DFT results

When a hydroxyl's O at interstitial H (charge +1) in amorphous ternary oxide containing indium and gallium in a mole ratio of 3 to 1 is calculated with HSE06 ΔSCF on r2SCAN geometries (remark: a learned potential made the glass; some sites aren't minima in HSE06; some sites include a lasting rearrangement of the glass), the scatter (1σ) of the core-level O 1s binding-energy shift (over 16 sites) is 0.30 eV. When a hydroxyl's O at an O vacancy holding two H (charge +2) in InGaZnO4 (amorphous, low density, 5.24 g/cm³) is calculated with LAK ΔSCF on r2SCAN geometries (remark: a learned potential made the glass; some sites include a lasting rearrangement of the glass), the scatter (1σ) of the core-level O 1s binding-energy shift (over 8 sites) is 0.52 eV.